Computed values

PBEsol predicts that a (001)-oriented Na₄IrO₄ surface in I4/m, #87 (film 9.4 angstroms in thickness) has a vacuum work function of 3.3 eV.
PBE gives a (010)-oriented ScNbSi₂ surface in Pmn2₁, #31 (film 6.9 angstroms in thickness) (remark: doubtful) a vacuum work function of 2.3 eV.
PBEsol predicts that substitutional Ge on the In site (site 2 of 3) in a sheet of In₅GaS₆ (substituted fraction x = 1/15) has a vacuum work function of 4.4 eV.
r2SCAN gives a (112̄0)-oriented Ag₂Cu₂Al surface in R3m, #160 (film 5.6 angstroms in thickness) a vacuum work function of 4.2 eV.
r2SCAN predicts that a 2D sheet of GeSb₂Se₄ in R3m, #160 (N = 2 layers) (remark: doubtful) has a vacuum work function of 4.5 eV.
PBEsol predicts that a (100)-oriented Cu₂As surface in P4/nmm, #129 (film 3.7 angstroms in thickness) has a vacuum work function of 5.0 eV.
r2SCAN+rVV10 predicts that the (11-20) surface of TaSnS2 in P63/mmc (8.2 Å film) has a vacuum work function of 4.2 eV.
PBE gives a (112̄0)-oriented Sc₂TaNbN₄ surface in P6̄m2, #187 (film 4.6 angstroms in thickness) a vacuum work function of 3.4 eV.
PBEsol predicts that substitutional Zn on the Bi site in a sheet of Bi₂Te₃ (12.5% Zn-doped) (remark: doubtful) has a vacuum work function of 5.4 eV.
r2SCAN gives a (100)-oriented Ir₂B₃ surface in C2/m, #12 (film 5.2 angstroms in thickness) a vacuum work function of 5.6 eV.
PBEsol predicts that a (111) film of Au3Cu (about 9 Å thick, with Ni for the outermost Au) has a vacuum work function of 5.0 eV.
PBE gives a (001)-oriented rock-salt NbC surface in Fm3̄m, #225 (film 13.4 angstroms in thickness) a vacuum work function of 3.6 eV. Measurements on NbC (Fm-3m) find a work function of 3.8 eV.
PBE gives a (110)-oriented CrMnTe₂ surface in P4/mmm, #123 (film 11.5 angstroms in thickness) a vacuum work function of 4.2 eV.
LDA predicts that a (010)-oriented CoNiSi₂ surface in Pmn2₁, #31 (film 10.3 angstroms in thickness) has a vacuum work function of 5.1 eV.
PBE predicts that a (101)-oriented Cu₂TlTe₂ surface in I4/mmm, #139 (film 3.9 angstroms in thickness) has a vacuum work function of 4.9 eV.
r2SCAN predicts that a (010)-oriented TaNbP₂ surface in Cm, #8 (film 5.0 angstroms in thickness) has a vacuum work function of 4.7 eV.